Relaxed structures from a DFT study of an S vacancy near the interface of amorphous HfO2 on monolayer MoS2

They can include metastable forms and reference structures, such as a clean host or a free molecule. Learned potentials proposed many of the starting structures, and made any amorphous part.

A reaction's end (H10Hf46Mo16O96S31), relaxed in r2SCAN+rVV10:
199
Lattice="12.6898 0 0 0 10.9897 0 0 0 19.6023" pbc="T T T"
S 4.528 1.266 1.548
S 7.71 1.261 1.487
S 10.925 1.266 1.534
S 6.108 4.014 1.496
S 9.333 4.002 1.484
S 12.538 3.98 1.524
S 11.008 6.734 1.496
S 7.71 6.765 1.472
S 6.115 9.509 1.541
S 9.339 9.526 1.514
S 12.541 9.521 1.518
S 1.391 1.266 1.576
S 2.93 3.987 1.568
S 4.428 6.762 1.572
S 2.968 9.535 1.557
H 1.449 7.589 1.837
H 1.377 5.879 2.035
Mo 7.722 3.106 3.03
Mo 6.121 5.851 3.045
Mo 9.325 5.85 3.013
Mo 7.724 8.585 3.044
Mo 10.946 8.583 3.031
Mo 12.483 0.339 3.11
Mo 2.973 0.356 3.138
Mo 6.137 0.356 3.082
Mo 9.304 0.365 3.058
Mo 4.552 3.101 3.098
Mo 10.91 3.109 3.073
Mo 2.895 5.784 3.125
Mo 12.561 5.776 3.086
Mo 4.534 8.601 3.106
Mo 1.403 8.663 3.138
Mo 1.377 3.084 3.156
S 7.723 1.292 4.614
S 10.859 1.278 4.636
S 6.165 4.036 4.608
S 9.299 4.042 4.59
S 4.551 6.739 4.639
S 10.902 6.742 4.577
S 7.736 6.755 4.581
S 6.163 9.5 4.639
S 9.328 9.478 4.564
S 12.45 9.495 4.649
S 1.355 1.237 4.689
S 4.578 1.279 4.67
S 2.998 4.018 4.703
S 12.457 4.033 4.673
S 1.375 6.771 4.651
S 3.007 9.517 4.706
H 9.018 10.109 6.672
H 11.233 7.458 6.979
H 8.996 3.427 7.147
O 2.468 2.066 7.221
O 12.042 2.591 7.328
O 11.887 10.687 7.269
O 9.134 10.796 7.339
H 6.27 5.461 7.412
O 12.113 7.536 7.368
Hf 10.702 1.209 7.538
O 6.682 6.333 7.54
O 1.566 4.786 7.601
O 3.613 6.65 7.618
O 5.303 3.904 7.775
O 4.286 9.822 7.818
O 8.92 2.833 7.914
O 1.884 9.805 7.964
Hf 3.077 0.543 8.316
O 5.146 1.117 8.255
Hf 1.015 2.877 8.338
Hf 3.571 4.756 8.261
O 10.997 5.005 8.342
Hf 12.639 9.31 8.41
O 7.541 8.997 8.475
Hf 6.567 2.617 8.649
Hf 0.079 5.845 8.562
Hf 3.234 8.245 8.635
Hf 5.958 10.236 8.843
O 1.275 7.534 9.057
O 7.479 0.699 9.237
O 1.019 1.136 9.294
Hf 7.178 7.062 9.256
O 10.444 0.738 9.436
O 9.092 6.455 9.419
O 10.684 8.871 9.408
Hf 9.076 10.081 9.4
O 2.958 3.225 9.572
O 7.447 4.436 9.552
Hf 9.583 4.423 9.608
O 5.272 8.108 9.573
O 0.575 4.284 9.903
O 3.677 5.586 10.144
O 3.146 0.205 10.318
O 12.166 6.57 10.439
O 0.425 9.726 10.362
O 5.926 2.567 10.514
O 11.105 3.216 10.575
O 3.035 8.316 10.768
O 8.42 8.565 10.846
O 5.77 10.601 10.776
Hf 10.191 7.377 10.938
O 8.539 2.682 10.999
O 6.479 6.254 11.094
Hf 1.144 0.547 11.19
Hf 0.857 7.952 11.178
Hf 10.29 1.593 11.314
Hf 4.594 6.992 11.305
O 8.854 10.959 11.309
Hf 7.083 1.094 11.421
Hf 2.908 4.03 11.431
O 10.234 5.362 11.38
Hf 6.819 4.192 11.55
Hf 12.179 4.702 11.631
Hf 4.016 10.216 11.855
O 1.491 5.481 11.956
O 1.767 2.334 12.087
O 11.621 8.29 12.126
O 12.027 0.789 12.197
O 4.855 4.299 12.268
O 5.222 8.633 12.482
O 2.056 10.281 12.494
Hf 8.246 9.333 12.759
O 4.523 0.656 13.046
O 6.84 2.469 13.031
O 8.175 4.714 13.026
O 9.265 7.428 12.986
O 1.49 7.925 13.038
O 3.742 6.591 13.154
O 7.121 10.916 13.18
O 9.793 1.729 13.295
O 12.297 3.616 13.367
O 9.943 9.869 13.516
O 12.183 6.188 13.647
O 2.763 4.066 13.674
Hf 1.773 6.112 13.991
Hf 11.169 0.393 14.137
Hf 1.313 2.632 14.14
Hf 11.047 7.977 14.058
O 6.009 5.997 14.195
Hf 8.524 3.056 14.277
Hf 5.023 7.799 14.336
Hf 5.884 0.928 14.445
Hf 4.622 4.515 14.44
Hf 8.045 6.324 14.387
O 7.18 8.358 14.393
Hf 1.593 9.493 14.385
O 12.242 9.624 14.555
O 1.7 0.581 14.669
O 3.547 9.141 14.837
O 4.775 2.549 15.127
O 9.987 6.207 15.128
Hf 11.557 4.819 15.168
O 12.436 1.8 15.347
O 0.925 4.607 15.327
O 1.362 7.572 15.383
O 7.512 1.832 15.534
O 10.177 3.31 15.457
O 7.802 4.566 15.506
O 3.416 5.856 15.486
O 5.701 10.339 15.659
O 10.172 0.577 15.809
O 9.907 8.754 15.871
O 2.253 2.641 16.11
O 11.976 6.603 16.397
O 5.24 7.843 16.366
O 7.843 6.967 16.466
O 5.279 4.545 16.601
Hf 7.08 8.936 16.588
O 1.629 9.719 16.645
Hf 1.269 0.763 16.717
Hf 3.889 9.559 16.846
Hf 11.213 2.133 17.036
Hf 4.222 2.511 17.092
Hf 10.154 7.152 17.1
O 11.819 4.136 17.16
Hf 0.807 7.776 17.243
O 8.069 10.578 17.159
O 3.333 0.574 17.292
Hf 1.212 4.035 17.297
Hf 7.192 5.111 17.323
Hf 10.246 10.227 17.349
O 12.061 0.166 17.409
Hf 7.735 1.599 17.504
Hf 3.795 6.037 17.452
O 3.057 7.96 17.799
O 5.787 1.615 17.915
O 1.6 5.978 17.878
O 11.58 8.508 17.932
O 0.534 2.261 18.012
O 7.815 3.48 18.146
O 3.237 4.051 18.054
O 5.644 9.494 18.137
O 9.736 1.324 18.192
O 9.167 5.694 18.218
O 8.913 8.544 18.228
O 5.669 6.144 18.511
H 5.834 10.367 18.514
H 9.545 4.905 18.624
H 5.836 6.95 19.014
H 8.789 8.401 19.172

A reaction's end (H10Hf46Mo16O96S31), relaxed in r2SCAN+rVV10:
199
Lattice="12.6898 0 0 0 10.9897 0 0 0 19.6023" pbc="T T T"
S 4.471 1.466 1.545
S 7.669 1.453 1.502
S 10.893 1.473 1.546
S 6.069 4.204 1.514
S 9.298 4.191 1.516
S 10.965 6.941 1.524
S 7.671 6.952 1.491
S 9.305 9.713 1.518
S 1.343 1.486 1.573
S 2.868 4.279 1.606
S 12.509 4.265 1.574
S 4.392 6.97 1.583
S 2.892 9.654 1.576
S 6.055 9.702 1.557
S 12.508 9.668 1.553
Mo 9.281 6.04 3.043
Mo 2.909 0.543 3.123
Mo 12.456 0.534 3.11
Mo 6.082 0.551 3.087
Mo 9.269 0.554 3.065
Mo 4.502 3.303 3.106
Mo 7.68 3.295 3.053
Mo 10.875 3.312 3.104
Mo 6.082 6.042 3.067
Mo 4.482 8.78 3.133
Mo 7.68 8.779 3.05
Mo 10.906 8.766 3.066
Mo 1.337 3.316 3.161
Mo 2.881 6.064 3.192
Mo 12.508 6.065 3.154
Mo 1.35 8.727 3.155
S 7.678 1.473 4.624
S 10.83 1.456 4.647
S 6.114 4.22 4.622
S 9.257 4.226 4.618
S 10.848 6.935 4.624
S 7.691 6.955 4.601
S 6.116 9.702 4.649
S 9.281 9.675 4.569
S 1.318 1.445 4.676
S 4.511 1.465 4.664
S 2.957 4.224 4.72
S 12.427 4.248 4.699
S 4.527 6.938 4.687
S 1.342 6.958 4.745
S 2.9 9.696 4.697
S 12.469 9.673 4.65
H 9.002 10.111 6.682
H 11.191 7.423 7.048
O 2.485 2.027 7.226
H 9.008 3.396 7.154
O 12.055 2.562 7.332
O 11.875 10.656 7.274
H 6.284 5.409 7.42
O 12.092 7.501 7.386
O 9.13 10.787 7.358
O 6.699 6.281 7.539
Hf 10.706 1.192 7.554
O 1.575 4.746 7.608
O 3.628 6.6 7.623
O 5.314 3.854 7.778
O 4.29 9.777 7.812
O 8.937 2.794 7.916
O 1.885 9.763 7.957
Hf 3.084 0.5 8.317
O 5.154 1.07 8.256
Hf 1.027 2.836 8.344
Hf 3.58 4.705 8.263
O 10.996 4.968 8.336
Hf 12.639 9.277 8.408
O 7.552 8.957 8.471
Hf 0.082 5.801 8.562
Hf 3.236 8.203 8.626
Hf 6.576 2.569 8.654
Hf 5.963 10.189 8.842
O 1.28 7.493 9.047
O 7.483 0.655 9.248
O 1.024 1.089 9.293
Hf 7.19 7.022 9.253
O 10.453 0.701 9.448
O 9.1 6.414 9.418
O 10.689 8.833 9.412
Hf 9.083 10.045 9.406
O 2.961 3.175 9.577
O 7.461 4.382 9.553
Hf 9.594 4.381 9.609
O 5.284 8.067 9.563
O 0.564 4.238 9.894
O 3.695 5.527 10.149
O 3.153 0.158 10.319
O 12.179 6.526 10.44
O 0.426 9.684 10.357
O 5.933 2.519 10.518
O 11.106 3.171 10.58
O 3.042 8.27 10.753
O 8.425 8.52 10.846
O 5.775 10.551 10.777
Hf 10.2 7.334 10.938
O 8.542 2.631 11.013
O 6.488 6.204 11.087
Hf 1.152 0.499 11.189
Hf 0.865 7.914 11.169
Hf 10.297 1.549 11.328
Hf 4.606 6.952 11.289
O 8.862 10.913 11.316
Hf 7.087 1.044 11.428
Hf 2.935 3.972 11.44
O 10.244 5.321 11.377
Hf 6.837 4.142 11.552
Hf 12.188 4.654 11.635
Hf 4.025 10.169 11.859
O 1.504 5.404 11.956
O 1.78 2.279 12.086
O 11.632 8.242 12.127
O 12.037 0.738 12.203
O 4.876 4.228 12.275
O 5.226 8.581 12.48
O 2.06 10.22 12.486
Hf 8.254 9.278 12.76
O 4.534 0.607 13.05
O 6.849 2.416 13.042
O 8.194 4.657 13.029
O 9.274 7.374 12.983
O 1.503 7.862 13.025
O 3.75 6.53 13.124
O 7.128 10.859 13.183
O 9.803 1.672 13.308
O 12.301 3.554 13.363
O 9.954 9.811 13.518
O 12.191 6.128 13.635
O 2.784 3.997 13.676
Hf 1.793 6.05 13.981
Hf 11.18 0.332 14.142
Hf 1.321 2.571 14.136
Hf 11.057 7.917 14.057
O 6.022 5.93 14.181
Hf 8.534 3 14.286
Hf 5.026 7.724 14.327
Hf 4.645 4.438 14.437
Hf 8.054 6.266 14.385
O 7.186 8.298 14.384
Hf 1.605 9.426 14.38
Hf 5.898 0.871 14.452
O 12.252 9.558 14.562
O 1.703 0.515 14.664
O 3.565 9.088 14.827
O 4.789 2.483 15.14
O 9.995 6.147 15.123
Hf 11.57 4.761 15.162
O 12.444 1.741 15.347
O 0.94 4.542 15.312
O 1.39 7.508 15.367
O 7.524 1.774 15.543
O 10.187 3.256 15.464
O 7.808 4.511 15.511
O 3.452 5.807 15.458
O 5.716 10.292 15.675
O 10.182 0.52 15.813
O 9.886 8.7 15.872
O 2.264 2.57 16.103
O 5.264 7.784 16.347
O 11.983 6.557 16.378
O 7.854 6.908 16.466
O 5.29 4.487 16.604
Hf 7.101 8.878 16.579
O 1.641 9.65 16.642
Hf 1.276 0.695 16.713
Hf 3.912 9.493 16.839
Hf 11.226 2.076 17.037
Hf 4.232 2.435 17.103
Hf 10.155 7.098 17.092
O 11.838 4.081 17.154
Hf 0.814 7.716 17.229
O 8.077 10.522 17.174
O 3.341 0.506 17.297
Hf 1.23 3.961 17.282
Hf 7.195 5.059 17.328
O 12.07 0.104 17.407
Hf 3.809 5.966 17.433
Hf 10.25 10.17 17.357
Hf 7.746 1.544 17.513
O 1.636 5.903 17.81
O 3.093 7.891 17.782
O 5.801 1.555 17.929
O 11.576 8.457 17.913
O 0.542 2.195 18.008
O 7.825 3.43 18.15
O 3.249 3.973 18.056
O 5.668 9.397 18.14
O 9.748 1.268 18.196
O 9.171 5.651 18.227
O 8.928 8.487 18.245
O 5.665 6.098 18.519
H 5.868 10.254 18.545
H 9.545 4.86 18.633
H 5.822 6.932 18.981
H 8.785 8.287 19.176
H 1.333 7.584 19.489
H 0.667 7.936 19.549

A reaction's end (H10Hf46Mo16O96S31), relaxed in r2SCAN+rVV10:
199
Lattice="12.6898 0 0 0 10.9897 0 0 0 19.6023" pbc="T T T"
S 4.531 1.326 1.538
S 7.715 1.304 1.487
S 10.929 1.291 1.531
S 9.331 4.036 1.497
S 12.505 4.01 1.53
S 6.11 4.064 1.487
S 10.998 6.748 1.503
S 7.716 6.808 1.476
S 12.594 9.507 1.525
S 3.005 9.589 1.548
S 6.13 9.566 1.544
S 9.353 9.558 1.511
S 1.39 1.305 1.56
S 2.907 4.076 1.556
S 4.463 6.846 1.552
H 1.173 5.963 2.006
H 1.907 7.461 1.981
Mo 7.717 3.148 3.033
Mo 6.118 5.902 3.038
Mo 9.317 5.885 3.027
Mo 7.732 8.63 3.046
Mo 10.96 8.6 3.026
Mo 2.978 0.411 3.125
Mo 6.14 0.412 3.082
Mo 9.31 0.395 3.056
Mo 12.498 0.36 3.098
Mo 1.359 3.127 3.138
Mo 10.903 3.126 3.085
Mo 4.541 3.168 3.079
Mo 12.511 5.78 3.126
Mo 2.877 5.917 3.072
Mo 1.488 8.678 3.148
Mo 4.555 8.669 3.12
S 7.728 1.334 4.614
S 10.87 1.287 4.635
S 6.148 4.084 4.601
S 9.29 4.071 4.602
S 4.533 6.783 4.622
S 7.724 6.799 4.585
S 10.876 6.791 4.6
S 9.347 9.511 4.558
S 12.485 9.514 4.634
S 6.182 9.562 4.65
S 1.355 1.28 4.673
S 4.572 1.351 4.657
S 12.453 4.026 4.694
S 2.978 4.104 4.655
S 1.371 6.804 4.661
S 3.014 9.586 4.714
H 9.021 10.097 6.674
H 11.243 7.445 6.974
H 8.997 3.413 7.149
O 2.47 2.05 7.221
O 12.042 2.577 7.338
O 11.886 10.672 7.272
O 9.132 10.784 7.341
H 6.272 5.444 7.414
O 12.12 7.521 7.37
Hf 10.703 1.195 7.54
O 6.683 6.317 7.54
O 1.568 4.772 7.604
O 3.616 6.636 7.615
O 5.306 3.888 7.774
O 4.287 9.805 7.819
O 8.921 2.82 7.916
O 1.886 9.788 7.965
Hf 3.078 0.528 8.317
O 5.148 1.101 8.255
Hf 1.02 2.862 8.34
Hf 3.573 4.742 8.258
O 10.999 4.991 8.346
Hf 12.64 9.296 8.411
O 7.542 8.981 8.476
Hf 6.568 2.602 8.65
Hf 0.081 5.83 8.565
Hf 3.236 8.229 8.637
Hf 5.959 10.22 8.844
O 1.278 7.518 9.062
O 7.48 0.684 9.239
O 1.023 1.12 9.296
Hf 7.179 7.046 9.256
O 10.445 0.724 9.438
O 9.092 6.44 9.421
O 10.685 8.856 9.409
Hf 9.077 10.066 9.402
O 2.962 3.21 9.572
O 7.448 4.421 9.553
Hf 9.584 4.408 9.61
O 5.273 8.092 9.574
O 0.58 4.268 9.908
O 3.676 5.573 10.142
O 3.148 0.189 10.319
O 12.167 6.555 10.441
O 0.426 9.711 10.363
O 5.927 2.551 10.515
O 11.106 3.201 10.578
O 3.037 8.302 10.771
O 8.421 8.551 10.848
O 5.772 10.585 10.778
Hf 10.192 7.363 10.94
O 8.54 2.667 11.001
O 6.48 6.239 11.095
Hf 1.145 0.532 11.192
Hf 0.859 7.938 11.18
Hf 10.291 1.579 11.317
Hf 4.596 6.975 11.306
O 8.855 10.944 11.311
Hf 7.084 1.079 11.422
Hf 2.905 4.016 11.428
O 10.235 5.348 11.381
Hf 6.82 4.177 11.55
Hf 12.179 4.687 11.634
Hf 4.017 10.199 11.855
O 1.491 5.468 11.958
O 1.768 2.32 12.088
O 11.622 8.275 12.128
O 12.028 0.773 12.199
O 4.854 4.287 12.266
O 5.224 8.616 12.483
O 2.057 10.266 12.495
Hf 8.246 9.318 12.76
O 4.524 0.639 13.048
O 6.84 2.455 13.033
O 8.176 4.699 13.027
O 9.265 7.413 12.988
O 1.491 7.91 13.04
O 3.741 6.576 13.155
O 7.122 10.902 13.182
O 9.793 1.714 13.297
O 12.297 3.601 13.369
O 9.943 9.853 13.519
O 12.183 6.173 13.648
O 2.762 4.052 13.674
Hf 1.773 6.097 13.992
Hf 11.169 0.378 14.14
Hf 1.313 2.618 14.141
Hf 11.048 7.962 14.061
O 6.009 5.981 14.195
Hf 8.524 3.041 14.279
Hf 5.023 7.783 14.337
Hf 5.884 0.913 14.447
Hf 4.622 4.499 14.439
Hf 8.045 6.308 14.388
O 7.18 8.343 14.394
Hf 1.593 9.479 14.387
O 12.243 9.609 14.557
O 1.7 0.566 14.67
O 3.548 9.126 14.838
O 4.775 2.534 15.126
O 9.986 6.192 15.13
Hf 11.557 4.805 15.17
O 12.436 1.785 15.349
O 0.926 4.592 15.328
O 1.364 7.557 15.385
O 7.513 1.817 15.536
O 10.177 3.295 15.459
O 7.803 4.552 15.508
O 3.416 5.84 15.485
O 5.701 10.325 15.663
O 10.172 0.562 15.812
O 9.904 8.74 15.875
O 2.253 2.626 16.111
O 11.976 6.59 16.397
O 5.24 7.826 16.366
O 7.842 6.952 16.468
O 5.278 4.529 16.601
Hf 7.082 8.921 16.588
O 1.63 9.704 16.646
Hf 1.269 0.749 16.718
Hf 3.891 9.544 16.847
Hf 11.213 2.119 17.038
Hf 4.223 2.496 17.092
Hf 10.154 7.138 17.102
O 11.819 4.122 17.161
Hf 0.807 7.763 17.244
O 8.068 10.562 17.163
O 3.333 0.559 17.294
Hf 1.212 4.021 17.298
Hf 7.191 5.096 17.324
O 12.062 0.152 17.411
Hf 10.246 10.213 17.354
Hf 7.735 1.584 17.505
Hf 3.795 6.023 17.45
O 3.058 7.946 17.801
O 5.787 1.602 17.915
O 1.601 5.963 17.878
O 11.581 8.494 17.934
O 0.534 2.247 18.013
O 7.816 3.466 18.147
O 3.238 4.036 18.053
O 5.646 9.469 18.14
O 9.736 1.309 18.194
O 9.163 5.682 18.221
O 8.915 8.53 18.234
O 5.667 6.132 18.511
H 5.84 10.338 18.526
H 9.541 4.897 18.634
H 5.834 6.953 18.991
H 8.787 8.373 19.175

A reaction's end (H10Hf46Mo16O96S31), relaxed in HSE06+D3(BJ):
199
Lattice="12.6898 0 0 0 10.9897 0 0 0 19.6023" pbc="T T T"
S 7.632 1.404 1.536
S 9.254 4.15 1.544
S 6.034 4.156 1.537
S 7.633 6.909 1.525
S 1.298 1.436 1.59
S 4.435 1.415 1.563
S 10.845 1.424 1.577
S 2.829 4.221 1.611
S 12.461 4.215 1.59
S 4.363 6.923 1.597
S 10.912 6.901 1.556
S 2.853 9.609 1.591
S 12.456 9.623 1.577
S 6.018 9.65 1.581
S 9.258 9.662 1.565
Mo 2.867 0.497 3.119
Mo 6.041 0.501 3.091
Mo 9.227 0.507 3.082
Mo 12.416 0.49 3.114
Mo 7.639 3.248 3.061
Mo 4.461 3.255 3.099
Mo 10.832 3.267 3.107
Mo 6.042 5.992 3.071
Mo 9.238 5.993 3.057
Mo 12.463 6.017 3.146
Mo 1.307 8.686 3.145
Mo 4.439 8.731 3.131
Mo 7.634 8.73 3.069
Mo 10.863 8.721 3.084
Mo 1.296 3.27 3.153
Mo 2.84 6.014 3.17
S 4.467 1.42 4.639
S 7.631 1.427 4.613
S 10.797 1.416 4.631
S 6.066 4.169 4.604
S 9.216 4.177 4.606
S 7.644 6.903 4.595
S 10.816 6.884 4.616
S 9.236 9.628 4.572
S 12.437 9.63 4.636
S 6.063 9.654 4.635
S 1.284 1.403 4.654
S 2.913 4.183 4.683
S 12.39 4.205 4.673
S 1.304 6.911 4.701
S 4.474 6.884 4.659
S 2.853 9.649 4.67
H 9.027 10.128 6.673
H 11.232 7.436 6.992
H 9.014 3.407 7.138
O 2.478 2.036 7.221
O 12.056 2.573 7.332
O 11.877 10.669 7.264
H 6.292 5.43 7.448
O 12.115 7.522 7.362
O 9.139 10.797 7.352
Hf 10.712 1.204 7.548
O 1.584 4.767 7.614
O 6.72 6.294 7.553
O 3.621 6.62 7.646
O 5.317 3.885 7.799
O 4.289 9.804 7.818
O 8.949 2.814 7.899
O 1.886 9.786 7.95
Hf 3.078 0.52 8.315
O 5.155 1.092 8.256
Hf 1.031 2.859 8.335
Hf 3.584 4.73 8.287
O 10.995 5.012 8.328
Hf 12.639 9.295 8.398
O 7.55 8.989 8.479
Hf 0.085 5.825 8.561
Hf 3.231 8.234 8.622
Hf 6.575 2.591 8.661
Hf 5.961 10.222 8.842
O 1.271 7.527 9.046
O 7.483 0.674 9.248
O 1.045 1.118 9.295
Hf 7.194 7.06 9.255
O 10.453 0.716 9.441
O 9.092 6.428 9.431
O 10.693 8.845 9.402
Hf 9.091 10.062 9.402
O 2.947 3.208 9.584
O 7.484 4.368 9.562
Hf 9.608 4.405 9.6
O 5.286 8.089 9.56
O 0.534 4.256 9.872
O 3.712 5.527 10.176
O 3.158 0.17 10.319
O 0.427 9.713 10.348
O 12.2 6.546 10.445
O 5.945 2.533 10.526
O 11.095 3.19 10.585
O 3.046 8.283 10.737
O 8.444 8.537 10.847
O 5.78 10.566 10.775
Hf 10.213 7.349 10.929
O 8.544 2.632 11.034
O 6.482 6.211 11.068
Hf 1.166 0.518 11.186
Hf 0.869 7.951 11.166
Hf 10.3 1.563 11.325
Hf 4.611 6.979 11.28
O 8.869 10.925 11.31
Hf 7.096 1.057 11.429
O 10.262 5.343 11.366
Hf 2.968 3.975 11.463
Hf 6.853 4.15 11.558
Hf 12.2 4.668 11.628
Hf 4.036 10.195 11.86
O 1.516 5.38 11.962
O 1.804 2.286 12.095
O 11.641 8.257 12.117
O 12.047 0.762 12.192
O 4.903 4.219 12.298
O 5.212 8.595 12.482
O 2.068 10.227 12.476
Hf 8.276 9.296 12.76
O 4.556 0.628 13.044
O 6.871 2.422 13.048
O 8.203 4.673 13.036
O 9.287 7.395 12.983
O 1.524 7.865 13.013
O 3.771 6.527 13.117
O 7.138 10.867 13.175
O 9.822 1.688 13.304
O 12.322 3.575 13.359
O 9.971 9.828 13.512
O 12.207 6.147 13.645
O 2.805 4.007 13.684
Hf 1.804 6.059 13.972
Hf 11.068 7.94 14.044
Hf 11.201 0.349 14.129
Hf 1.333 2.587 14.133
O 6.041 5.948 14.186
Hf 8.556 3.017 14.284
Hf 5.033 7.73 14.322
Hf 5.919 0.892 14.444
Hf 4.662 4.459 14.44
Hf 8.073 6.285 14.393
O 7.195 8.311 14.378
Hf 1.617 9.432 14.372
O 12.27 9.577 14.532
O 1.708 0.52 14.658
O 3.575 9.093 14.824
O 4.81 2.498 15.144
O 10.021 6.178 15.124
Hf 11.591 4.78 15.165
O 12.462 1.753 15.337
O 0.959 4.548 15.308
O 1.376 7.52 15.356
O 7.543 1.792 15.539
O 10.209 3.277 15.451
O 7.836 4.536 15.513
O 3.467 5.832 15.452
O 5.725 10.309 15.664
O 10.208 0.533 15.801
O 9.946 8.709 15.864
O 2.278 2.572 16.096
O 5.267 7.808 16.344
O 12.004 6.527 16.427
O 7.867 6.939 16.471
O 5.305 4.512 16.596
Hf 7.089 8.905 16.57
O 1.659 9.657 16.63
Hf 1.295 0.703 16.702
Hf 3.914 9.497 16.833
Hf 11.248 2.078 17.025
Hf 4.247 2.433 17.099
O 11.863 4.067 17.145
Hf 10.186 7.117 17.098
Hf 0.839 7.714 17.228
O 8.095 10.527 17.157
O 3.352 0.515 17.293
Hf 1.247 3.962 17.275
Hf 7.215 5.075 17.327
Hf 10.276 10.183 17.337
O 12.089 0.119 17.4
Hf 3.821 5.969 17.429
Hf 7.765 1.554 17.506
O 1.667 5.899 17.81
O 3.094 7.896 17.777
O 5.819 1.562 17.922
O 11.618 8.469 17.903
O 0.568 2.196 17.999
O 3.268 3.974 18.041
O 7.832 3.439 18.137
O 5.669 9.437 18.132
O 9.762 1.275 18.179
O 9.185 5.664 18.224
O 8.993 8.518 18.253
O 5.674 6.09 18.523
H 5.853 10.307 18.505
H 9.553 4.876 18.631
H 5.836 6.886 19.034
H 8.882 8.384 19.195
H 1.268 7.499 19.519
H 0.626 7.894 19.557
